Calculated properties

## LaMgNi8B2 (P6/mmm)
DFT-r2SCAN results
per-atom electron population of the occupied La(5d) states: 2.6
barycentre of the filled part of the La 5d band referenced to the Fermi energy: -2.71 eV
per-atom electron population of the occupied La(4f) states: 0.3
barycentre of the filled part of the La 4f band referenced to the Fermi energy: -1.66 eV
per-atom electron population of the occupied Ni(3d) states: 8.8
barycentre of the filled part of the Ni 3d band referenced to the Fermi energy: -1.98 eV

## monoclinic yttrium titanium tantalum oxide (YTiTaO₆) (P2₁/c)
DFT-r2SCAN results
elastic stiffness constant C44: 74.5 GPa
elastic stiffness constant C55: 78.4 GPa
elastic stiffness constant C66: 106 GPa
elastic stiffness constant C15: 6.4 GPa
elastic stiffness constant C25: 5.4 GPa
elastic stiffness constant C35: 5.1 GPa

## Ag5(BF4)F4 (I-4)
DFT-r2SCAN results
EFG Vzz (B): 0.077 ×10²¹ V/m²
electric field gradient asymmetry η at the boron nucleus: 0.00
B NQCC (absolute value): 0.075 MHz
highest-frequency B NQR line: 0.038 MHz

## Heusler GaHfCo₂
DFT-r2SCAN results
absolute value of the spin moment μS at the Co site (SOC included): 1.21 Bohr magnetons

## tetragonal Pt₉Pd₂Rh (P4/mmm)
DFT-r2SCAN results
Rh 4d partial density of states at the Fermi level per eV per Rh atom: 1.75
Pd 4d partial density of states at the Fermi level per eV per Pd atom: 1.46
Pt 5d partial density of states at the Fermi level per eV per Pt atom: 1.42

## rhombohedral PbAc₂At₂ (R3̄m)
r²SCAN shifted to the HSE06 gap with spin–orbit coupling results
ordinary refractive index at 589 nm: 2.57
refractive index n in the crystallographic c direction at λ = 589 nm: 3.46

## tetragonal Zn₄Pt₅Mo (P4/mmm)
DFT-r2SCAN results
volume-normalized absorption cross section of a small nanosphere in water (400–700 nm): 17 μm²/μm³
volume-normalized absorption cross section of a small nanosphere in water (700–1350 nm): 4.0 μm²/μm³

## tetragonal Zn₂Rh₄HfMg (P4/mmm)
DFT-r2SCAN results
remark: metallic, and in good metals electrons carry most of the heat
κe at room temperature (Wiedemann–Franz, PBEsol): 80 W m⁻¹ K⁻¹
Pugh's ductility index (B/G): 2.24
longitudinal sound velocity: 5.15 km s⁻¹
transverse acoustic velocity: 2.72 km s⁻¹
average sound speed v_avg: 3.04 km s⁻¹
Debye temp.: 371 K
κL,min: 0.99 W m⁻¹ K⁻¹